Simulation summary

crystal & space group & case & method & remark & result \\
\hline
amorphous Ga-Zn-O with Ga:Zn = 2:1 & - & Zn atom (bonded to 5 O; to 6 O without the defect; 3.83 Å from the defect) at an O vacancy (charge 0; the missing O was bonded to 2 Ga and 2 Zn; nearest metals Zn at 2.1 Å, Ga at 2.2 Å, Ga at 2.2 Å, Zn at 2.3 Å and Ga at 3.5 Å) & r²SCAN & such values missed their lab check; a learned potential made the glass & nuclear quadrupole coupling constant C_Q of ⁶⁷Zn 19.5 MHz; EFG tensor asymmetry 0.24 \\
bare monoclinic HfO2(001) & - & Cl atom (in AlCl2; bonded to Al) of reacted AlCl3 (split into AlCl2 (on Hf and O) and Cl (on Hf)), coverage 0.95 per nm² & r2SCAN ΔSCF on r2SCAN+rVV10 geometries & its lab check passed, but had no case like this; the surface is metastable, as it has a lower form; other products may be lower & BE(Cl 2p3/2) relative to E_vac of the surface prior to adsorption (single-line experimental calibration) 204.00 eV \\
β-Si3N4(0001) with a NH2 coverage of 6.0 nm⁻² and a NH coverage of 6.0 nm⁻² & - & etch step F2(g) → 2 F (near the surface, with no covalent bond to it), with none of the surface's bonds parted, where those two aren't free atoms, but lie 2.0 Å apart as the molecule's anion (the first reaction of F2 near the Si-N back bond of (*N)2SiF2; once the site has reacted with 1 HF; the site also has a dative bond to *NH2), 1.50 nm² cell & r2SCAN+rVV10 & its electronic state is in doubt; the gas has taken charge in one state, which semilocal DFT tends to put too low & change in zero-point energy from the separated reactants to the product -0.04 eV \\
molybdenum disilicide & I4/mmm, tetragonal & vacancy-assisted Rh migration, on Mo's site, paired with a vacancy of Mo & r²SCAN & - & net Bader charge of the Rh atom in the transition state -0.91 e; magnetic moment of Rh at the transition state 0 Bohr magnetons; V_rel (saddle point) 7.7 Å^3; minimum Rh-Si distance at the transition state 2.48 angstrom; minimum Rh-Mo distance at the transition state 3.01 angstrom \\
cubic ZnS (F-43m) with Ga on 3.12% of the Zn sites (8.0×10²⁰ cm⁻³) & - & periodic array of neutral dopants, at the undoped r2SCAN lattice, no spin-orbit coupling & TASK on r2SCAN geometries & not checked against measurements & calculated ε̄_s(maj) − E_V of the in-gap Ga s level, majority spin 2.89 eV; calculated lower band edge of the majority-spin Ga s defect band within the gap, above E_V 2.77 eV; calculated maximum energy of the majority-spin Ga s-derived gap states above the VBM 2.93 eV; occupancy of the majority-spin Ga s-like gap state 100 %; Ga weight of the majority-spin Ga s gap level 41 % \\
wurtzite gallium nitride & - & Mn-for-Ga substitution complexed with an Al-for-Ga substitution, charge -1, spin 5/2, about C1 symmetry, nucleus: Mn with 4 N at 2.07 to 2.08 Å, part of the defect and with the most spin & HSE06 & not checked against measurements & ⁵⁵Mn NQCC (eQV_zz/h) 2.36 MHz; asymmetry parameter of the electric-field-gradient (EFG) tensor 0.75 \\
amorphous In-Zn oxide (In:Zn = 5:1) & - & metal with a share of the trapped electrons at an O vacancy holding one H (charge -1; with two electrons trapped on metals) & LAK on r2SCAN geometries & such values missed their lab check, which had only other elements; a learned potential made the glass; most sites may ionize in a larger cell; some sites aren't minima in HSE06; most sites are probably less stable than at charge +1 & mean magnitude of the ¹¹⁵In quadrupolar coupling constant C_Q over 21 sites where that atom is In 253 MHz; ¹¹⁵In quadrupole coupling e²qQ/h (C_Q), smallest magnitude among 21 sites occupied by In 150 MHz; unsigned quadrupolar coupling C_Q of the ¹¹⁵In nucleus, greatest value among 21 sites where the species is In 431 MHz; SD (1σ) of abs(C_Q) for ¹¹⁵In over 21 In sites 71 MHz; average absolute ¹¹⁵In quadrupole coupling constant C_Q for the 5 sites where In is bonded to 3 O 301 MHz; average absolute ¹¹⁵In quadrupole coupling constant C_Q for the 12 sites where In is bonded to 4 O 225 MHz \\
Zn4SeS3 & P-43m & interstitial F, an ordered alloy, in the growth that favours it most, with chemical potentials relative to the elements of -3.05 eV for F & r2SCAN with HSE06 band edges & a lower state may be missing; not checked against measurements & formation energy at the VBM for charge state +1 1.57 eV; formation energy at the VBM for charge state -1 2.25 eV; E_form (E_F at midgap) 0.73 eV \\